First-principles data

According to MACE-MPA-0 (machine-learned potential), BaSrHfSnO6 (space group No. 82) has a ΔHf of -2.95 eV/atom.

At the PBEsol level, the (0 0 1) face of α-lead difluoride (space group No. 62) (7.6 Å thick) shows an electron affinity χ of 2.10 eV.